DFT results

Calculations on O at an interstitial site in amorphous In-Ga oxide (In:Ga = 3:1 at. ratio) (where, in charge state 0, a peroxide bond joins an O with 2.23 and 2.24 Å bonds to In and an O with 2.07 and 2.17 Å bonds to In, EF at the conduction band bottom, referenced to half the energy of O2) with DFT-r2SCAN (remark: a learned potential made the glass; not checked against measurements, and a related check on crystals missed; a single hole may be bound too weakly; one site in one model) yield a formation energy in charge state -1 of 0.63 eV.

Calculations on cyclic C(CH2CH3)CH2CH2CH2CHCH adsorbed on the Mo(110) surface with r2SCAN+rVV10//rev-vdW-DF2 (remark: the same calculation in rev-vdW-DF2 missed its lab check) yield a ΔEf [CH4(g)/H2(g) reference] of 5.49 eV.

Calculations on near-interface oxygen vacancy in a-Al2O3/a-SiO2 (at a depth of 3.1 Å in amorphous SiO2 from interface 1, 2-fold coordinated by Si, EF = E_VBM of a-Al2O3, relative to molecular O2) with HISS (remark: one site in one model; includes a wider rearrangement of the stack; not checked against measurements) yield a defect formation energy in charge state +2 of 0.39 eV and a defect formation energy in charge state +1 of 3.61 eV.

Calculations on CCHCO* on Cu(111) with optB88-vdW//rev-vdW-DF2 (remark: the same calculation in rev-vdW-DF2 missed its lab check) yield a formation energy E_f with respect to gaseous CH4, H2O and H2 of 6.01 eV.